First-principles data

crystal; theory; remark; intrinsic activation energy of the surface step, from the adsorbed reactant [eV]
decomposition of surface-bound CH₃N(C)CH₃ to surface-bound CH₃N(C)CH₂ and hydrogen adatom on Ru(0001); optB88-vdW//rev-vdW-DF2; the same calculation in rev-vdW-DF2 missed its lab check; 0.95
decomposition of surface-bound CH₂C(O)CHC(C)O to surface-bound CH₂C(O)CC(C)O and hydrogen adatom on Mo(321); r²SCAN+rVV10//rev-vdW-DF2; the same calculation in rev-vdW-DF2 missed its lab check; 1.12